clean GaN(0001)-2×2 with Ga adatoms, neutral P atom on N's site, 1.05 nm² cell | r²SCAN+rVV10 (remark: includes a rearrangement of the surface) | mean length of the P atom's bonds to the host (in the fourth atomic layer) 2.34 Å